Q: What does GGA-PBEsol give for LiV₂O₄ spinel (remark: doubtful)?
A: The largest local magnetic moment (spin contribution) is 0.952 Bohr magnetons.

Task: estimate the GGA-PBEsol result for cubic tin dioxide (Fd3̄m).
Answer: electron band mass 0.25 m₀
As measured, SnO2 (P42/mnm) has an electron mass of 0.3 m_e (density-of-states).

Q: What does HSE give for cubic Tl₃CeF₆ (Fm3̄m) (at p = 2 GPa)?
A: The largest local magnetic moment (spin contribution) is 0.901 Bohr magnetons.

Q: What does WC give for rhombohedral Na₂Mn₃VO₈ (R3̄m)?
A: The DOS within ~0.4 eV of EF is 0.481 states/eV per atom, the spin polarization near the Fermi level is 9.73 % and the largest local magnetic moment (spin contribution) is 2.803 Bohr magnetons.

Task: estimate the PBE+D3(BJ) result for HfZrTa2Te8 (P2/m) (+2.4% uniaxial strain along [010]).
Answer: V/N 27.1 Å3/atom

Task: estimate the GGA-PBE result for rhombohedral Pt₄Pb₇Sb (R3).
Answer: DOS within ~0.4 eV of EF 0.513 states/eV per atom

Task: estimate the GGA-PBE result for cubic Pr₂CoZrO₆ (Fm3̄m).
Answer: net magnetization 0.50 μB/atom

Task: estimate the GGA-PBEsol result for trigonal SrMg₂CO (P3m1) (-2.4% (101̄0) biaxial strain, out-of-plane dimension fixed) (remark: without LO-TO splitting).
Answer: top zone-centre optical mode 524 cm⁻¹

Task: estimate the GGA-PBE result for orthorhombic WMo (Cmmm) (under biaxial strain of -1.5% in the (010) plane).
Answer: lattice constant a 3.119 Å, unit cell dimension b 4.549 Å, unit cell dimension c 4.419 Å, ρ 14.82 g/cc, nearest-neighbor distance averaged over all atoms 2.705 Å and shortest W–neighbor distance in the first coordination shell 2.705 Å

Task: estimate the rev-vdW-DF2 result for WMoTe4 (P-6m2).
Answer: softest optical mode frequency at q = 0 (negative if unstable) 24.11 cm⁻¹

Task: estimate the PET-OMat-S (machine-learned potential) result for trigonal Mg₄SSeTe₂ (P3m1).
Answer: C44 12.24 GPa, Hill-averaged Poisson ratio 0.345, longitudinal wave speed cL in a polycrystal 4.204 km/s, transverse acoustic velocity vT in polycrystalline form 2.043 km/s and Debye temperature ΘD from the average sound velocity 221.2 K

Task: estimate the GGA-PBE result for trigonal lithium hexafluoromanganate(IV) (P3̄m1).
Answer: net magnetization 0.33 μB/atom